DFT results

We ran HSE06 on Sr substituting for Rb (8-fold site) in Rb2HgGeSe4 (space group I-4) (1 in 8) and found that its calculated largest spacing between adjacent energy levels near the Fermi level is 1.830 eV and its calculated energy gap between occupied and unoccupied states is 0.000 eV.